DFT results

r2SCAN+rVV10 gives CaHSeI (space group P3m1) a net magnetic moment μ of 0.00 Bohr magnetons per atom.
DFT-r2SCAN predicts that antifluorite dirubidium telluride has a cell volume per atom of 52.1 A^3/atom.
DFT-r2SCAN gives SrHf3S6 (space group C2/m) a lowest intraband plasma frequency over all polarization directions of 1.00 eV, a highest Drude plasma frequency along any direction of 4.26 eV, an rms Fermi velocity of 5.82 10⁵ m/s, a resistivity scaling figure of merit ρ0 × λ of 23.3 10⁻¹⁶ Ω m², a ρ0λ along the optimal transport axis of 15.9 10⁻¹⁶ Ω m² and a ρ × λ (worst-case axis) of 283.8 10⁻¹⁶ Ω m².
DFT-r2SCAN predicts that antiperovskite La₃SnC has a minimum over directions of the r2SCAN phonon-limited resistivity ρ at 300 K of 96.48 μΩ-cm, a resistivity ratio of the least conductive to the most conductive direction at the r2SCAN level of 1, a phonon-limited resistivity at 77 K from the Ziman formula (r2SCAN) of 17.67 μΩ-cm, a r2SCAN phonon-limited TCR at 300 K of 0.36 % per K, a Drude relaxation time at 300 K (r2SCAN) of 5.6 fs and a ħω_p (r²SCAN) of 3.00 eV.
DFT-PBEsol gives Nb2W (space group Cmme) a logarithmic average phonon frequency ω_log of 15.4 meV, a clean-limit London penetration depth of 36 nm, a clean-limit coherence length of 63 nm, a superconducting gap variation over the Fermi surface of 57 % and a λ⟨ω²⟩ of 287 meV².
DFT-r2SCAN predicts that MgIn2 (space group P-3m1) has an E_form of -0.06 eV/atom.
r2SCAN+rVV10 predicts that Y₄C₂SeI₂ (space group #164) has a highest hole effective mass in any crystal direction of 3.548 m₀, a separation ΔE between the top valence band and the next lower band at the hole band edge of 0.00 eV and a limited conduction-band density-of-states mass of 1.06 m₀.
r2SCAN+rVV10 gives Tl₅Se₂Br (space group #140) a me* of 0.24 m₀.
DFT-r2SCAN predicts that CsSrAsO₄ (space group #11) has a cell volume per atom of 19.9 A^3/atom.
r2SCAN+rVV10 gives Cs₂HgCdBr₆ (space group #164) an E_form of -1.33 eV/atom.
DD-r2SCANH with spin-orbit coupling predicts that Rb₆ZnS₄ (space group #186) has a computed electronic band gap of 3.79 eV.
DD-r2SCANH with spin-orbit coupling gives RbBF4 (space group I41/amd) an energy by which the lowest direct gap exceeds the band gap with the DD-r2SCANH functional of 0.00 eV.
r2SCAN+rVV10 predicts that KF5 (space group Imm2) (remark: without LO-TO splitting) has a highest phonon wavenumber at q = 0 (without LO–TO splitting) of 789 cm⁻¹.
Experimentally, KBH4 (Fm-3m) has a density of 1.177 g/cm³. DFT-r2SCAN predicts that potassium tetrahydridoborate (space group #186) has a crystallographic density Dx of 1.08 g/cm3, a formation energy with respect to competing phases of 19 meV per atom and a cohesive energy Ec of 3.17 eV/atom.
r2SCAN+rVV10, for the best-conducting or the mean polarisation gives KCo₂Se₂ (space group #139) a photon energy for an interband contribution of 1 to the imaginary permittivity (light polarized along the best-conducting direction or polarization-averaged) of 0.67 eV and a lowest plasmon energy ħω_p (highest-conductivity or averaged polarization) of 14.43 eV.
As measured, Na2PdO3 (hexagonal, α-NaFeO2 type, R-3m) has a density of 4.92 g/cm³ (X-ray density, X-ray diffraction). DFT-r2SCAN predicts that Na2PdO3 (space group C2/m) has a crystallographic density Dx of 5.03 g/cm3, a formation energy with respect to competing phases of -119 meV per atom and a cohesive energy Ec of 3.71 eV/atom.
DFT-r2SCAN gives BaCu₂ (space group #164) a net magnetic moment μ of 0.00 Bohr magnetons per atom.
As measured, Mg2NF (I41/amd) has a density of 3.07 g/cm³ (tetragonal, X-ray density, powder X-ray diffraction). DFT-r2SCAN predicts that L-Mg₂NF has a crystallographic density Dx of 3.10 g/cm3, a formation energy with respect to competing phases of 4 meV per atom and a cohesive energy Ec of 4.29 eV/atom.
DFT-r2SCAN predicts that BaW₂TeO₉ (space group #4) has a hydrostatic piezoelectric charge coefficient of 5.8 pC/N, a lowest eigenvalue of the piezoelectric strain tensor d_3jk (field along polar axis 3) of -3.3 pC/N, a largest shear piezoelectric strain constant of 18.6 pC/N and a maximum thickness-shear mode (TSM) coupling k² of 5.2 %.
DFT-r2SCAN predicts that CaAl (space group Pm-3m) has a computed electronic band gap of 0.00 eV.
DFT-r2SCAN predicts that sulvanite-type copper tantalum sulfide (space group #215) has a formation energy with respect to competing phases of -64 meV per atom.
DFT-r2SCAN predicts that SrAlGe (space group P-6m2) has a crystallographic density Dx of 4.07 g/cm3, a cohesive energy Ec of 3.64 eV/atom and a DOS at the Fermi level of 0.393 per eV per atom.
In the lab, Y2O3 (cubic, Ia-3) shows a band gap of 5.6 eV. DFT-HSE06 gives hexagonal yttrium(III) oxide (space group #164) a computed smallest valence-to-conduction band separation at the same k-point of 6.10 eV.
DFT-r2SCAN predicts that KPaO3 (space group P4/mbm) has a cell volume per atom of 16.5 A^3/atom.
DFT-r2SCAN gives Sr6HgRe12O48 (space group P-3) an E_form of -2.14 eV/atom.
DFT-PBEsol predicts that Na8S3 (space group P-3m1) has a net magnetic moment μ of 0.00 Bohr magnetons per atom.
DFT-r2SCAN predicts that Li₂MgAl (space group #216) has a cell volume per atom of 18.2 A^3/atom.
DFT-r2SCAN predicts that VO₂(ClO₂) (space group #5) has a static relative permittivity of 78.0.
r2SCAN+rVV10 with independent particles and HSE06's gap, where absorption reaches 1 per μm predicts that K₄ZnPF₃ (space group #194) has an absorption onset (α = 1 μm⁻¹) of 2.31 eV.
DFT-r2SCAN gives BaNbS₃ (space group #194) a crystallographic density Dx of 4.57 g/cm3, a formation energy with respect to competing phases of 18 meV per atom, a cohesive energy Ec of 5.21 eV/atom and a DOS at the Fermi level of 0.27 per eV per atom.
G0W0@r2SCAN (with r2SCAN's spin-orbit coupling added) predicts that Tl₄BaV₂O₈ (space group #166) has a computed smallest direct gap from G0W0 with spin-orbit coupling of 4.03 eV and a computed offset of the smallest direct gap above the band gap in G0W0 with SOC of 0.05 eV.
r2SCAN+rVV10 gives NdN (space group Fm-3m) a frequency of the lowest-lying optic mode at the zone centre of -182 cm⁻¹ and a frequency of the highest optical mode at q = 0 neglecting LO–TO splitting of -182 cm⁻¹.